{"compound": "trigonal Ga2InScO6", "space_group": "P-3m1", "method": "PBE", "unit-cell parameter a [Å]": 3.349, "unit-cell edge length c [Å]": 12.04, "ρ [g/cm3]": 5.611, "⟨dNN⟩ [Å]": 2.005, "minimum first-shell coordination distance d_min of O [Å]": 1.934, "maximum first-shell bond length around oxygen [Å]": 2.214}
{"compound": "In3GaP4", "space_group": "P-43m", "system": "on the lattice of In3GaAs4", "method": "PBE", "bulk modulus B [GPa]": 34}
{"compound": "YAlO3", "space_group": "R-3c", "system": "+3.38% shear strain between [0001] and [1-100]", "method": "PBEsol", "remark": "without LO-TO splitting", "highest optical phonon frequency at Γ [cm^-1]": 765}
{"compound": "cubic ZrPbO3", "space_group": "Pm-3m", "method": "PBEsol", "remark": "without LO-TO splitting", "highest optical phonon frequency at Γ [cm^-1]": 556}
{"compound": "monoclinic ZnMn4O8", "space_group": "C2/m", "method": "RPBE", "remark": "doubtful: it includes the strain energy of another functional's geometry", "formation enthalpy [eV per atom]": -1.4}
{"compound": "rhombohedral LiNaClBr", "space_group": "R3m", "system": "uniaxially strained by -1.5% along [0001]", "method": "PBE", "static dielectric constant κ": 12}
{"compound": "SnSSe", "system": "free-standing 2D crystal, under an in-plane biaxial strain of +3%", "method": "HSE06@PBE", "E_vac − E_CBM [eV]": 5.2}
{"compound": "tetragonal NbScO4", "space_group": "P-4m2", "method": "r²SCAN", "harmonic mean of the directional hole effective masses [m_e]": 1.323}
{"compound": "cinnabar (HgS)", "space_group": "P3221", "system": "-2.25% biaxial strain in the (10-10) plane", "method": "PET-MAD-S 1.6+D3(BJ) (machine-learned potential)", "lowest zone-centre optic mode frequency (negative when imaginary) [cm^-1]": 40.19}
{"compound": "trigonal AlInSb2", "space_group": "P3m1", "method": "PBE", "Debye temperature from elastic constants [K]": 227.3}
{"compound": "InB2N2P", "space_group": "Amm2", "method": "r²SCAN+rVV10", "ρ [g/cm3]": 3.912, "⟨dNN⟩ [Å]": 1.609, "unit-cell parameter a [Å]": 6.657, "lattice parameter b [Å]": 3.007, "unit-cell edge length c [Å]": 16.58, "In-site bond distance averaged over the first neighbor shell [Å]": 2.016}
{"compound": "tetragonal Ti2PbBaO6", "space_group": "P4/mmm", "method": "PBE", "remark": "doubtful", "harmonic mean of the directional hole effective masses [m_e]": 1.504}
{"compound": "trigonal MoWS2Se2", "space_group": "P3m1", "system": "(0001) in-plane biaxial strain of +1%, no out-of-plane cell relaxation", "method": "LDA", "remark": "doubtful: the k-points may have missed a band edge, or a crossing of bands", "CBM effective mass [m_e]": 0.54}
{"compound": "hexagonal Fe2SeTe", "space_group": "P-6m2", "method": "PBEsol", "V/N [Å3/atom]": 16}
{"compound": "trigonal CrTiTe2", "space_group": "P-3m1", "method": "r²SCAN", "density of electronic states g(E) within roughly 0.2 eV on either side of the Fermi level [states/eV per atom]": 0.804, "average vF [10⁵ m/s]": 2.632, "electron spin polarization in an energy window around EF [%]": 41.27, "highest spin moment of any atom [μB]": 3.508}
{"compound": "rhombohedral NbTaLi2O6", "space_group": "R3", "system": "uniaxially strained by +2% along [0001]", "method": "AM05", "calculated electronic band gap [eV]": 3.5}